DFT results

formula & symmetry & case & functional & remark & result \\
\hline
silicon vacancy near the interface of HfO$_{2}$/SiO$_{2}$ on Si$_{0.75}$Ge$_{0.25}$(001) coherently strained to Si & - & d = 1.6 Å from interface 4 into Si$_{0.75}$Ge$_{0.25}$, bottom (001) face of Si$_{0.75}$Ge$_{0.25}$ facing SiO$_{2}$, 4-fold Si coordination & HSE06 & one site in one model & net magnetic moment (spin only) in charge state 0 0.00 μB; nearest Si–Si spacing across the vacancy for q = 0 2.96 angstrom \\
I(ads) on NbSi$_{2}$(10-12) (Si termination, Br precoverage 6.5 nm⁻²) & - & cell cross-section 1.53 nm^2 & rev-vdW-DF2 & the surface itself rearranges & net atoms-in-molecules (AIM) charge of the adsorbate -0.36 e; ΔΦ$_{ads}$ 0.10 eV; highest harmonic wavenumber of the adsorbate 126 1/cm \\
TiB$_{2}$ & P6/mmm, no. 191 & vacancy-mediated migration of Y, substitutional on the Ti site, paired with a Ti vacancy, chemical potentials limited by the elemental phases or spontaneous vacancy formation, competing compounds neglected & RPBE on r2SCAN geometries & the same calculation in r2SCAN missed its lab check; may not be converged with the cell's size; diffusion in real samples may be far faster & activation energy of diffusion with equilibrium vacancies, Ti-rich 10.59 eV; activation energy of diffusion with equilibrium vacancies, B-rich 7.48 eV \\
(30-31) symmetric tilt boundary about the [1-210] axis in hexagonal close-packed Hf & - & - & PBEsol & not checked against measurements & work of separation, W$_{sep}$ 3.50 J/m^2 \\
clean wurtzite ZnO(10-10) & - & surface Zn atom (bonded to 3 O, and to C of the adsorbate; 0.2 Å above the adsorbate-free surface's top heavy atom) beside the adsorbed product of the step AlMe3 → AlMe2* + Me*, coverage = 0.75/nm2 & PBEsol ΔSCF on r2SCAN+rVV10 geometries & its lab check passed, but had no case like this; its calibration, in a metal, may not carry over; the product may have lower forms & E$_{B}$(Zn 2p3/2) (adsorbate-free surface E$_{vac}$ = 0, calibrated to one experimental line) 1025.96 eV \\
Ge & Fd-3m, no. 227 & (100) cleavage with Si replacing Ge atoms at the fracture plane, 1.55 Si atoms/nm² (1 per 4 primitive surface cells), charge-neutral supercell, cleaved between atomic layers 1.42 Å apart & r2SCAN & on a k-mesh that may miss the band edges & calculated bandgap at a rigid opening displacement of 0.25 Å 0.06 eV; calculated bandgap at a rigid opening displacement of 0.45 Å 0.00 eV; calculated bandgap at a rigid opening displacement of 0.56 Å 0.00 eV; calculated bandgap at a rigid opening displacement of 0.65 Å 0.00 eV; calculated bandgap at a rigid opening displacement of 0.9 Å 0.00 eV; calculated bandgap at a rigid opening displacement of 1.4 Å 0.00 eV \\
non-crystalline Al$_{2}$O$_{3}$ layer over a non-crystalline InGaZnO$_{4}$ underlayer & - & Al atom (bonded to 4 O at 1.74 to 1.79 Å; 2.2 Å from the defect's centre; 0.1 Å into the amorphous InGaZnO4 from the interface) at an O vacancy (charge 0; 0.2 Å into the amorphous InGaZnO4 from the interface) in a stack & HSE06 ΔSCF & atoms' shifts narrowly missed their lab check; one small model of the interface; the frozen core made Al's shifts 12% off in test molecules; the band offset between the layers probably has the wrong sign & E$_{B}$ − ⟨E$_{B}$⟩ for Al 2p (average taken inside the amorphous Al$_{2}$O$_{3}$ without the defect) -0.43 eV \\
unpassivated Co(0001) surface & - & reaction TiCl3* → TiCl2* + Cl* (further dissociation; following TiCl4 → TiCl3* + Cl*; the grafted Ti is bonded to seven Co of the surface), periodic surface cell, 0.84 nm² & rev-vdW-DF2//r2SCAN+rVV10 & not checked against measurements & reaction energy (negative = exothermic) 0.27 eV; energy of reaction to the product, lowest-energy site found 0.19 eV \\
HfO$_{2}$(-111) (monoclinic, fluorinated, F coverage 18.3 nm⁻²) & - & S atom (bonded to 2 H, and to Hf of the surface) of intact adsorbed H2S, coverage = 0.76/nm2 & r2SCAN+rVV10 & the surface is metastable, as it has a lower form; a bond of the surface opens & shortest S–H bond 1.34 angstrom; longest S-H bond distance 1.35 angstrom; interatomic distance of the S-Hf bond (adsorbate to substrate) 2.94 angstrom; z − z(top heavy atom of the adsorbate-free surface) 0.7 angstrom \\
splitting of Co(PF$_{3}$)$_{3}$* into Co(PF$_{3}$)$_{2}$* + PF$_{3}$* on the mixed cobalt/silicon-terminated CoSi$_{2}$(110) surface & - & - & harmonic transition-state theory on optB88-vdW//rev-vdW-DF2 & the same calculation in rev-vdW-DF2 missed its lab check on barriers & log10 of the rate constant of the forward reaction in s⁻¹ at 200 °C 4.3; log10 of the rate constant of the forward reaction in s⁻¹ at 300 °C 5.7; log10 of the rate constant of the forward reaction in s⁻¹ at 400 °C 6.8; log10 k$_{b}$ (s⁻¹ per site, unit coverages) at 300 °C 2.8 \\
monoclinic ZrO$_{2}$ & P2$_{1}$/c, no. 14 & Si$_{\mathrm{Zr}}$-H$_{\mathrm{i}}$ complex, charge 0, spin 1/2, about C1 symmetry, nucleus: O with 1 Si at 1.66 Å and 2 Zr at 2.15 to 2.20 Å, 1.66 Å from the atom with the most spin & HSE06 & this charge is never the stable one & ¹⁷O A$_{iso}$ -56.0 MHz; A$_{dip}$(¹⁷O) (A∥ = A$_{iso}$ + 2A_dip) -13.0 MHz; e²qQ/h for ¹⁷O -2.89 MHz; η$_{Q}$ 0.60; net unpaired spin inside the atomic Voronoi polyhedron 0.075 electrons; site-projected net spin of s character (PAW sphere) 0.007 electrons \\
amorphous indium gallium zinc oxide with an atomic ratio of In:Ga:Zn = 1:2:1 & - & O atom (bonded to 2 In and 1 Zn; 2.53 Å from the defect) at interstitial H (charge +1; as a hydroxyl; nearest metals Zn at 2.4 Å, Ga at 2.4 Å, In at 2.6 Å, In at 2.6 Å and In at 2.7 Å) & LAK on r2SCAN geometries & such values missed their lab check; a learned potential made the glass & ¹⁷O NMR quadrupolar coupling parameter C_Q 4.25 MHz \\
reconstructed NH$_{2}$- and NH-terminated amorphous Si$_{3}$N$_{4}$ surface with 5.2 HF/nm² added & - & recoil ejection of SiF(NH2)2 from the surface, SiF(NH$_{2}$)$_{2}$ launched as a whole with 11.61 eV along the outward normal, its Si having 1 bond to surface N and lying 1.87 Å below the outermost atom, 1.16 nm² surface cell, T = 0 K, single trajectory & r2SCAN molecular dynamics & a learned potential made the glass & max atomic displacement (slab atoms, at the time of SiF(NH$_{2}$)$_{2}$ escape) 1.81 angstrom \\
quartz (SiO$_{2}$) & P3$_{2}$21, no. 154 & Ga$_{\mathrm{Si}}$-Mg$_{\mathrm{Si}}$ complex, charge 0, spin 1/2, about C1 symmetry, nucleus: Si with 4 O at 1.56 to 1.64 Å, 3.96 Å from the atom with the most spin & HSE06 & the isotropic part lacks core polarization & isotropic HFCC of ²⁹Si -0.17 MHz; axial component b of the ²⁹Si hyperfine tensor (A∥ = a + 2b) -0.25 MHz \\
corundum (Al$_{2}$O$_{3}$) & - & C$_{\mathrm{O}}$-Ca$_{\mathrm{Al}}$ complex, charge -1, spin 1, about C1 symmetry, nucleus: O with 4 Al at 1.85 to 1.97 Å, 2.66 Å from the atom with the most spin & PBEsol on HSE06 geometries & - & ¹⁷O A$_{iso}$ -15.4 MHz; A$_{dip}$(¹⁷O) (A∥ = A$_{iso}$ + 2A_dip) -3.94 MHz; e²qQ/h for ¹⁷O 2.01 MHz; net unpaired spin inside the atomic Voronoi polyhedron 0.052 electrons \\
BaF$_{2}$(111) surface & - & reaction Ba* + F* + CH3OH(g) → Ba(OCH3)* + HF(g) at a top Ba atom (originally bonded to 7 F), 1.48 nm^2 surface supercell & rev-vdW-DF2//r2SCAN+rVV10 & not checked against measurements & reaction energy of ligand uptake 0.86 eV \\
As dangling bond (backed by one As, one Ga and one In) with added O near the interface of Al$_{2}$O$_{3}$ on As-terminated In$_{0.5}$Ga$_{0.5}$As(001) & - & interface 1 (Al$_{2}$O$_{3}$ on the upper As-terminated In$_{0.5}$Ga$_{0.5}$As(001) face), 0.9 Å into the In$_{0.5}$Ga$_{0.5}$As & HSE06 & one site in one model; the site was built around H, so may be tight; a lower structure may be missing; the passivant also bonds to other atoms; not checked against measurements & energy of reaction for passivation, with the atomic chemical potential fixed by O$_{2}$ molecules and E$_{F}$ at the centre of the In$_{0.5}$Ga$_{0.5}$As band gap (negative if energy is released) -2.74 eV; passivation reaction energy (negative if exothermic) from H2O, releasing H2 (Fermi level at mid-gap of In0.5Ga0.5As) -0.13 eV \\
hexagonal La2O3 & P-3m1 & Fe on La's site, net spin 4 μB at charge -1 and 3 μB at charge -2 & r2SCAN & it has rearranged away from the named sites; from an extrapolated curve; such values missed their lab check & reorganization energy in charge state -2, from the optimized geometry of charge state -1 1.23 eV \\
one zirconium atom on an unsupported 1H-MoTe$_{2}$ monolayer with a pair of tellurium vacancies stacked directly above one another in the two faces & - & - & RPBE on r2SCAN+rVV10 geometries & not checked against measurements; leaving the opening costs more; at its deepest site the atom has taken the place of one Mo, which it pushed off & activation energy for penetration of the sheet from its lowest-energy site 0.85 eV \\
amorphous indium gallium zinc oxide with an atomic ratio of In:Ga:Zn = 1:1:4 & - & O atom (bonded to 2 In and 2 Zn; 3.49 Å from the defect) at an O vacancy with one H 3.4 Å away (charge -1; as H on metal; the missing O was bonded to 1 Ga and 2 Zn; the metals nearest to the vacant site are Zn at 1.6 Å, Zn at 1.7 Å, Zn at 2.1 Å, Zn at 2.2 Å and Zn at 3.3 Å) & LAK on r2SCAN geometries & such values missed their lab check; a learned potential made the glass; it may ionize in a larger cell; metals trap two of the electrons, and in HSE06 such forms are almost never as stable as charge +1; includes a lasting rearrangement of the glass & ¹⁷O NMR quadrupolar coupling parameter C_Q -1.83 MHz \\
polar Pca2₁ phase of HfO$_{2}$ with 3.12 cat.% Y and H on 1.56% of anion sites & - & 0 GPa, Hf$_{31}$YO$_{63}$H quasirandom supercell, single configuration, single domain, 1-axis on the long axis, 3-axis on the polarization vector as defined from cubic fluorite & HSE06 & not checked against measurements & 33 component of the piezoelectric stress tensor e -1.25 C/m²; 31 component of the piezoelectric stress tensor e -1.77 C/m²; 32 component of the piezoelectric stress tensor e -1.37 C/m²; 15 component of the piezoelectric stress tensor e -0.29 C/m²; 24 component of the piezoelectric stress tensor e 0.52 C/m² \\
uncovered (111) face of iridium & - & band of the umbrella of CH3 bonded to N (mixed with the antisymmetric deformation of CH3 bonded to Si; 2 modes per cell) at the reacting site after the step SiMe3* → SiMe2* + Me* (earlier: SiMe3(NMe2) dissociates at its bond to NMe2), supercell cross-section 1.0 nm² & r2SCAN+rVV10 & such values missed their lab check in r2SCAN+rVV10; the product may have lower forms & lowest harmonic frequency in the band 1410 1/cm; harmonic wave number of the uppermost mode in the band 1441 1/cm \\
the gas-phase protolysis SiH2I2 + (CH3)3CNH2 → SiHI2NHC(CH3)3 + H2 & - & - & PW6B95-D3(BJ)//ωB97X-D3(BJ) & - & Δ$_{r}$H(298 K) -62.3 kJ mol⁻¹ \\
clean, distorted cubic TaN(100) surface & - & C atom (bonded to H and 2 C, and to Ta of the surface; C-C 1.38 to 1.46 Å, C-surface Ta 2.74 Å; one of 2 alike) of intact adsorbed CoCp2, coverage = 0.65/nm2 & PBEsol ΔSCF on r2SCAN+rVV10 geometries & its lab check passed, but had no case like this; the thin slab distorts; the surface is metastable, as it has a lower form; partly dissociated, with a bond stretched by over 18%; the slab is probably too thin, so it may be 0.4 eV off & C 1s binding energy (referenced to the Fermi level, calibrated to one measured line) 284.53 eV \\